First-principles data

Compound	Space group	Case	Functional	Remark	Nearest-neighbour distance dNN of Ar (neighbour: Ge), charge 0 [Å]
Ge4Se3S	P-1, triclinic	Ar_{i}, chemically ordered alloy	r2SCAN+rVV10	the guest may have taken a host atom's site; this charge state isn't settled	2.99